Calculated properties

harmonic transition-state theory on r2SCAN+rVV10//rev-vdW-DF2 gives the reaction Al(acac)I* → Al(acac)* + I* on Al/Cu-terminated θ-CuAl2(101) (acac: acetylacetonate) (remark: the same calculation in rev-vdW-DF2 missed its lab check on barriers) a 200 °C forward rate constant, log10(k/s⁻¹) of 11.2, a 300 °C forward rate constant, log10(k/s⁻¹) of 11.8, a 400 °C forward rate constant, log10(k/s⁻¹) of 12.3 and a log10 of the reverse rate constant in s⁻¹ at 300 °C, per site at unit coverages of 13.0.

r2SCAN+rVV10 gives initially bare Pd(111), after adsorbing 3.8 O per nm² (0.79 nm² cell) (remark: its electronic state is in doubt; r2SCAN+rVV10's magnetism here may be an artefact) a ⟨q_Bader⟩ before modification, surface Pd sites taking up 1 added O of -0.04 e, a final-state mean Bader charge of surface palladium bonded to 1 added O of 0.24 e, a mean Pd–Pd back-bond length before modification, for back bonds that stay intact, surface Pd bonded to 1 of the added O of 2.754 Å and an average length of the unbroken Pd–Pd back bonds after surface modification, for surface Pd atoms with 1 added O attached of 2.760 Å.

DD-PBE0 on HSE06 geometries gives substitutional molybdenum on the zirconium site (Mo_Zr) in baddeleyite (ZrO₂) (charge 0, spin 1, about C1 symmetry, nucleus: Mo with 7 O at 2.02 to 2.21 Å, part of the defect and with the most spin) an atomic spin population (Voronoi partitioning) of 1.618 electrons.

r2SCAN+rVV10 gives the reaction PH3(g) → PH2* + H* (dissociative adsorption) at the two atoms of one dimer (bare As and bare As) on clean β2(2×4)-reconstructed InAs(001) (for a top dimer in a 2.96 nm² periodic cell) a zero-point vibrational contribution to the activation energy out of the adsorbed precursor state of -0.13 eV, a zero-point vibrational energy (ZPVE) correction to the TS energy, relative to the separated reactants of -0.08 eV, a zero-point energy correction to the adsorption energy before reaction of 0.05 eV and a ZPE correction to the reaction energy, separated reactants → product of 0.05 eV.

PBEsol ΔSCF on r2SCAN+rVV10 geometries predicts that a C atom (bonded to 2 H, N and C; one of 2 alike) of intact adsorbed HNEt2 on clean Ru(0001) (at a coverage of 0.99/nm²) (remark: its lab check passed, but had no case like this) has a C 1s binding energy (referenced to the Fermi level, calibrated to one measured line) of 285.50 eV.

harmonic transition-state theory on RPBE//rev-vdW-DF2 gives cyclo[CH₂CH₂CH₂CH₂CH₂]* → cyclo[CH₂CH₂CH₂CH₂CH]* + H* on the Si/Ti-terminated C54-TiSi₂(131) surface (axes a < b < c) a log10 of the reverse rate constant in s⁻¹ at 300 °C, per site at unit coverages of 10.2 and a log10 of the reaction probability per incident gas molecule at 300 °C of -12.8.

r2SCAN predicts that substitutional tungsten on the carbon site (W_C) in orthorhombic Si₂CN₄ (space group No. 41) has a nearest-neighbour W–N distance, charge state -1 of 1.78 Å, an off-center displacement of W (charge state -1) of 1.23 Å, a nearest-neighbour W–N distance, charge state -2 of 1.78 Å, an off-center displacement of W (charge state -2) of 1.30 Å, a nearest-neighbour W–N distance, charge state -3 of 1.79 Å and an off-center displacement of W (charge state -3) of 1.27 Å.

harmonic transition-state theory on rev-vdW-DF2 gives the reaction Ru(Me-amd)2(CO)2* → Ru(Me-amd)(CO)2* + Me-amd* on Al/Ru-terminated RuAl(110) (Me-amd: N,N'-dimethylacetamidinate) (remark: this method missed its lab check on barriers) a 200 °C forward rate constant, log10(k/s⁻¹) of 7.3, a 300 °C forward rate constant, log10(k/s⁻¹) of 8.4, a 400 °C forward rate constant, log10(k/s⁻¹) of 9.2, a log10 of the reverse rate constant in s⁻¹ at 300 °C, per site at unit coverages of -0.3 and a log10 of the reaction probability per incident gas molecule at 300 °C of 0.0.

DD-RSH-CAM predicts that substitutional fluorine on the sulfur site (F_S) in 3R-MoS₂ (space group No. 160) (site 3a, first coordination shell 3 × Mo, average site–Mo distance 2.40 Å) (remark: a charge may not be stable; this method missed its lab check) has a lower limit of the stable charge states of -1 e.

HSE06 ΔSCF on r2SCAN geometries predicts that an O atom (neighbours Zn at 1.89 Å (which has 4 O), Zn at 1.95 Å (5 O), Zn at 2.05 Å (3 O), In at 2.11 Å (4 O); 2.52 Å from the defect) at an O vacancy holding one H (charge +1; as H on metal; the missing O was bonded to 2 In and 2 Zn; nearest metals Zn at 1.9 Å, In at 2.0 Å, Zn at 2.3 Å, In at 2.4 Å and Ga at 3.4 Å) in amorphous InGaZnO4 (cooled at 3 K/ps) (remark: not checked against measurements; a learned potential made the glass; without the cell's charged background, about 0.2 eV higher per unit of positive charge) has an O 1s core-level binding energy shift relative to the O average in the defect-free film of 0.17 eV.

binary-encounter-Bethe (BEB) theory on G0W0 levels//ωB97X-D3(BJ) gives gaseous acac (name: the neutral radical of the acetylacetonato ligand) (remark: not checked against measurements) an electron energy at which the ionization cross section peaks of 83 eV.

r2SCAN+rVV10 gives perovskite BaTiO₃:La,Sc (4 La_Ba + 4 Sc_Ti per 8 f.u.) (SQS (one configuration), zero-stress relaxation, space group Cc) (remark: not checked against measurements) an O weight at the valence band maximum (VBM) of 0.94, a relative contribution of Ti orbitals to the CB edge of 0.82 and a relative contribution of O orbitals to the CB edge of 0.10.